Computed values

Formula, Symmetry, Case, Functional, Remark, Result
B3N2P, "I-4m2, #119", -, GAM, -, formation enthalpy -0.2 eV atom⁻¹
AgGa4AlSe8, "P-42m, #111", -, HSE, -, average electron effective mass 0.18 m0
TiVGe, I4/mmm, -, GGA-PBEsol, -, electronic density of states near the Fermi level (within about 0.2 eV) 0.571 states/eV per atom; arithmetic mean of the Voigt and Reuss shear moduli 64.78 GPa; Hill Young's modulus EH 171.6 GPa; polarization-averaged intraband plasma energy 3.803 eV; basal-plane Drude plasma energy ħω_p 4.012 eV; c-axis Drude plasma frequency 3.348 eV
ordered Ta2W0.5Mo0.5, "Amm2, #38", -, PET-OMat-S (machine-learned potential), -, bulk modulus B0 211 GPa
Lu2PdAg, P4/mmm, +1% uniaxial strain along [110], MACE-MPA-0 (machine-learned potential), -, volume per atom 22 Å^3/atom
Hf3Ru2Pd, P4/mmm, -, MACE-MPA-0 (machine-learned potential), -, bulk modulus B0 160 GPa
Sn3S2Se, "Immm, #71", -, optB88-vdW, -, calculated band-gap energy 0.0 eV
WCrO4, "Immm, #71", -, GGA-PBEsol, -, net magnetization 0.0 μB/atom
Y2MoO6, "I-42m, #121", -, vdW-DF-cx, doubtful: it includes the strain energy of another functional's geometry, formation enthalpy -3.2 eV atom⁻¹
CsKLi2ZrSe4, "P2, #3", -, r²SCAN, -, volume per atom 31 Å^3/atom
Na3HF2, "Immm, #71", -, r²SCAN+D3(BJ), doubtful, reciprocal of the direction-averaged inverse hole effective mass 3.466 m0
Al2ScZn, "F-43m, #216", with the lattice vectors of Mg2ScZn, r²SCAN, -, mean nearest-neighbour distance 2.941 Å; average Al-site bond length (8 nearest neighbors) 2.941 Å